## H solute at the (202̄1)[12̄10] STGB in hcp Ru, interstitial, 4.18 solute atoms/nm²
r2SCAN meta-GGA results
minimum H–Ru separation: 1.92 Å
hydrogen solute charge by Bader partitioning: -0.21 e
normal expansion relative to the clean grain boundary: 0.06 Å